rhombohedral Cd₂Hg₂ZnTe₅(112̄0) surface (space group R3m, no. 160), t_film = 4.6 Å; LDA; electron affinity (EA): 3.7 eV
YScN₂, (100)-oriented film, thickness ≈ 8 Å, indexed as {110} in the underlying cubic cell; r2SCAN+rVV10; electron affinity (EA): 2.7 eV
BaCl₂, (101̄0)-oriented film, ~14 Å thick; HSE06@PBE; electron affinity (EA): 1.8 eV
TiSSe, isolated sheet; PBEsol (remark: doubtful); electron affinity (EA): 5.8 eV